LAK on r2SCAN geometries predicts that BAs (F-43m) with a substitutional oxygen concentration of 1.1×10²¹ cm⁻³ (3.12% of the arsenic sublattice) (periodic array of neutral dopants, at the undoped r2SCAN lattice, site symmetry mm2, no spin-orbit coupling) (remark: not checked against measurements; another form is close in energy, and other methods may prefer it) has a theoretical first moment of the lowest majority-spin in-gap impurity band above the VBM of 0.31 eV, a theoretical lower edge of the lowest majority-spin in-gap impurity band relative to the VBM of 0.16 eV, a theoretical upper edge of the lowest majority-spin in-gap impurity band above the VBM of 0.43 eV, a fractional occupation of the lowest-energy majority-spin impurity band in the gap of 100 %, an O site-projected fraction of the lowest majority-channel impurity band in the gap of 6 % and an O-neighbor share of the lowest majority-spin in-gap impurity band of 46 %.
TASK on r2SCAN geometries predicts that InAlP2:C (P-4m2, [C] = 3.4×10²⁰ cm⁻³, 3.12% of In sites) (ordered alloy, periodic array of neutral dopants, at the undoped r2SCAN lattice, site symmetry m, no spin-orbit coupling) (remark: not checked against measurements; another form is close in energy, and other methods may prefer it) has a theoretical first moment of the lowest majority-spin in-gap impurity band above the VBM of 0.45 eV, a theoretical lower edge of the lowest majority-spin in-gap impurity band relative to the VBM of 0.39 eV, a theoretical upper edge of the lowest majority-spin in-gap impurity band above the VBM of 0.48 eV, a fractional occupation of the lowest-energy majority-spin impurity band in the gap of 100 %, a C site-projected fraction of the lowest majority-channel impurity band in the gap of 33 % and a C-neighbor share of the lowest majority-spin in-gap impurity band of 31 %.
r2SCAN on r2SCAN+rVV10 geometries predicts that 2H-MoSe2 (P63/mmc) with Fe on 4.17% of the Mo sites (6.7×10²⁰ cm⁻³) (bulk layered crystal, periodic array of neutral dopants, at the undoped r2SCAN+rVV10 lattice, site symmetry mm2, no spin-orbit coupling) (remark: not checked against measurements; another form is close in energy, and other methods may prefer it) has a theoretical first moment of the lowest majority-spin in-gap impurity band above the VBM of 0.10 eV, a theoretical lower edge of the lowest majority-spin in-gap impurity band relative to the VBM of 0.08 eV, a theoretical upper edge of the lowest majority-spin in-gap impurity band above the VBM of 0.13 eV, a fractional occupation of the lowest-energy majority-spin impurity band in the gap of 100 %, a Fe site-projected fraction of the lowest majority-channel impurity band in the gap of 10 % and a Fe-neighbor share of the lowest majority-spin in-gap impurity band of 12 %.
LAK on r2SCAN geometries gives Mn-doped In2O3 (Ia-3, 9.5×10²⁰ cm⁻³, 3.12% of In sites substituted) (periodic array of neutral dopants, site beside 6 O, at the undoped r2SCAN lattice, site symmetry 2, no spin-orbit coupling) (remark: not checked against measurements; another form is close in energy, and other methods may prefer it) a theoretical first moment of the lowest majority-spin in-gap impurity band above the VBM of 0.12 eV, a theoretical lower edge of the lowest majority-spin in-gap impurity band relative to the VBM of 0.08 eV, a theoretical upper edge of the lowest majority-spin in-gap impurity band above the VBM of 0.17 eV, a fractional occupation of the lowest-energy majority-spin impurity band in the gap of 100 %, a Mn site-projected fraction of the lowest majority-channel impurity band in the gap of 29 % and a Mn-neighbor share of the lowest majority-spin in-gap impurity band of 32 %.
HSE06 on r2SCAN geometries predicts that Be-doped 3C-SiC (F-43m) with 3.12% of the C sites substituted (1.5×10²¹ cm⁻³) (periodic array of neutral dopants, at the undoped r2SCAN lattice, site symmetry -42m, no spin-orbit coupling) (remark: not checked against measurements; another form is close in energy, and other methods may prefer it; the valence band edge is ill-defined) has a theoretical first moment of the lowest majority-spin in-gap impurity band above the VBM of 0.17 eV, a theoretical lower edge of the lowest majority-spin in-gap impurity band relative to the VBM of 0.10 eV, a theoretical upper edge of the lowest majority-spin in-gap impurity band above the VBM of 0.75 eV, a fractional occupation of the lowest-energy majority-spin impurity band in the gap of 100 %, a Be site-projected fraction of the lowest majority-channel impurity band in the gap of 27 % and a Be-neighbor share of the lowest majority-spin in-gap impurity band of 29 %.
LAK on r2SCAN geometries predicts that AlN:C (P63mc, [C] = 3.0×10²¹ cm⁻³, 6.25% of Al sites) (periodic array of neutral dopants, at the undoped r2SCAN lattice, site symmetry m, no spin-orbit coupling) (remark: not checked against measurements) has a theoretical first moment of the lowest majority-spin in-gap impurity band above the VBM of 0.61 eV, a theoretical lower edge of the lowest majority-spin in-gap impurity band relative to the VBM of 0.25 eV, a theoretical upper edge of the lowest majority-spin in-gap impurity band above the VBM of 0.80 eV, a fractional occupation of the lowest-energy majority-spin impurity band in the gap of 100 %, a C site-projected fraction of the lowest majority-channel impurity band in the gap of 3 % and a C-neighbor share of the lowest majority-spin in-gap impurity band of 68 %.